DFT results

compound; space group; theory; result
tetragonal EuSr₃Cl₈; I4/mmm, No. 139; r2SCAN+rVV10; "per-axis rms displacement of Sr atoms from equilibrium at 298 K 0.114 Å; per-axis rms displacement of Eu atoms from equilibrium at 298 K 0.115 Å; per-axis rms displacement of Cl atoms from equilibrium at 298 K 0.123 Å"
monoclinic slaked lime; P2₁/c, No. 14; r²SCAN; "per-axis rms displacement of Ca atoms from equilibrium at 298 K 0.088 Å; per-axis rms displacement of O atoms from equilibrium at 298 K 0.103 Å; per-axis rms displacement of H atoms from equilibrium at 298 K 0.165 Å"
K3Ca2RuO6; C2/m; r²SCAN; "per-axis rms displacement of K atoms from equilibrium at 298 K 0.108 Å; per-axis rms displacement of Ca atoms from equilibrium at 298 K 0.077 Å; per-axis rms displacement of Ru atoms from equilibrium at 298 K 0.061 Å; per-axis rms displacement of O atoms from equilibrium at 298 K 0.081 Å"
trigonal chromium diselenide; P3̄m1, No. 164; r2SCAN+rVV10; "per-axis rms displacement of Cr atoms from equilibrium at 298 K 0.114 Å; per-axis rms displacement of Se atoms from equilibrium at 298 K 0.105 Å"
CuMn2(PO4)2; P-1; r2SCAN+U; "per-axis rms displacement of Cu atoms from equilibrium at 298 K 0.086 Å; per-axis rms displacement of Mn atoms from equilibrium at 298 K 0.091 Å; per-axis rms displacement of P atoms from equilibrium at 298 K 0.074 Å; per-axis rms displacement of O atoms from equilibrium at 298 K 0.096 Å"
trigonal RhZnF₆; P3̄1c, No. 163; r²SCAN; "per-axis rms displacement of Zn atoms from equilibrium at 298 K 0.103 Å; per-axis rms displacement of Rh atoms from equilibrium at 298 K 0.085 Å; per-axis rms displacement of F atoms from equilibrium at 298 K 0.118 Å"
cubic perovskite potassium magnesium fluoride; -; r²SCAN; "per-axis rms displacement of K atoms from equilibrium at 298 K 0.104 Å; per-axis rms displacement of Mg atoms from equilibrium at 298 K 0.073 Å; per-axis rms displacement of F atoms from equilibrium at 298 K 0.102 Å"
monoclinic FeBe₂Y₂Si₂O₁₀; P2₁/c, No. 14; r2SCAN+U; "per-axis rms displacement of Y atoms from equilibrium at 298 K 0.063 Å; per-axis rms displacement of Be atoms from equilibrium at 298 K 0.069 Å; per-axis rms displacement of Fe atoms from equilibrium at 298 K 0.069 Å; per-axis rms displacement of Si atoms from equilibrium at 298 K 0.056 Å; per-axis rms displacement of O atoms from equilibrium at 298 K 0.072 Å"